Computed values

We ran r2SCAN+rVV10 on 1,3-dimethylimidazol-2-ylidene adsorbed on bare W(110) (molecular adsorbate, areal density 0.88 nm⁻²) and found that its shortest bond from adsorbate C to surface W is 2.11 Å, its shortest bond from adsorbate N to surface W is 2.10 Å, its largest change in C-C bond length on adsorption is 0.109 Å and its largest change in C-N bond length on adsorption is 0.105 Å.